DFT results

Formula	Symmetry	System	Theory	Result	lab value
Al3 Pt2	P-3m1, No. 164	-	r2SCAN-L	electronic density of states near the Fermi level (within about 0.4 eV) 0.191 states/eV per atom	-
MnAl	P4/mmm	-	GGA-PBEsol	electronic density of states near the Fermi level (within about 0.4 eV) 0.594 states/eV per atom; near-EF spin polarization -40.08 %; highest spin magnetic moment among all atomic sites 2.295 μ_B	MnAl (τ, P4/mmm): ordered moment = 1.94 μB (for Mn)
La2Au3Zn6	P31m	neutral Au vacancy, 33-atom cell	HISS	electronic density of states near the Fermi level (within about 0.4 eV) 0.465 states/eV per atom	-
Hf2 N6 Nb1 Sc3	C2/m, No. 12	-	r2SCAN+D3(BJ)	electronic density of states near the Fermi level (within about 0.4 eV) 0.293 states/eV per atom	-